{"compound": "Sr3Hf2Se7", "space_group": "I4/mmm", "method": "r2SCAN", "E_f [eV atom⁻¹]": -1.8}
{"compound": "ZrTi2C3", "space_group": "Immm", "system": "+3.6% shear strain between [100] and [001]", "method": "optB88-vdW", "density of electronic states g(E) within roughly 0.2 eV on either side of the Fermi level [states/eV per atom]": 0.152}
{"compound": "MgCdZn4Se6", "space_group": "P3m1", "system": "ε_[1-100] = -2.25%, uniaxial", "method": "GLLB-SC", "theoretical electronic band gap [eV]": 1.8}
{"compound": "ordered Zr0.5Ti0.5Se1.5Te0.5", "space_group": "Cm", "system": "under 3 GPa", "method": "HSE06", "theoretical electronic band gap [eV]": 0.0}
{"compound": "TaW3C2N2", "space_group": "Cm", "method": "PBEsol", "theoretical electronic band gap [eV]": 0.0}
{"compound": "Cd3SbCl3", "space_group": "Pm", "method": "PBEsol", "orientationally averaged effective hole mass (harmonic average) [m_e]": 0.210, "isotropic shear modulus μ (Hill approximation) [GPa]": 5.38, "polycrystalline Young's modulus (Hill) [GPa]": 14.00, "νH": 0.301, "polycrystalline longitudinal sound velocity [km/s]": 2.151}
{"compound": "MgCr5Se8", "space_group": "F-43m", "method": "MVS", "total magnetic moment per atom [μB per atom]": 1.1}
{"compound": "Li2PbGeS3Se", "space_group": "Cmm2", "system": "Cm-ordered, unlike-pair fraction 44%", "method": "PET-OMat-S (machine-learned potential)", "transverse elastic wave velocity in the polycrystal [km/s]": 1.504, "Debye temperature from elastic constants [K]": 177.1}
{"compound": "Hf4SnS7Se3", "space_group": "P3m1", "method": "HSE06+D3", "theoretical smallest direct gap [eV]": 2.120}
{"compound": "PtCo3Ni", "space_group": "R3m", "method": "LDA", "remark": "doubtful: it includes the strain energy of another functional's geometry", "E_f [eV atom⁻¹]": 0.1}
{"compound": "ZnIn2SnSb4", "space_group": "Fmm2", "method": "PBEsol", "cell volume per atom [A^3/atom]": 33}
{"compound": "In2GaSe2S", "space_group": "P3m1", "system": "strained +1.2% in shear between [1-100] and [0001]", "method": "rev-vdW-DF2", "orientationally averaged effective hole mass (harmonic average) [m_e]": 0.123, "elastic strain energy [meV atom⁻¹]": 0.127, "shear stress [GPa]": 0.130}
{"compound": "Ir3Ag4Cu", "space_group": "P2/m", "method": "r2SCAN", "density of electronic states g(E) within roughly 0.2 eV on either side of the Fermi level [states/eV per atom]": 0.973}
{"compound": "Zr2Fe2Ir4CoNi3Ga4", "space_group": "Fmm2", "method": "PET-OMat-S (machine-learned potential)", "remark": "without LO-TO splitting", "highest-frequency Γ mode without LO–TO splitting [cm^-1]": 267}
{"compound": "Cu9Zn2Ge", "space_group": "P4/mmm", "method": "MS0", "density of electronic states g(E) within roughly 0.4 eV on either side of the Fermi level [states/eV per atom]": 0.271}
{"compound": "C8H18N2O4", "space_group": "C2/m", "method": "r2SCAN+rVV10", "remark": "doubtful", "orientationally averaged effective hole mass (harmonic average) [m_e]": 3.682}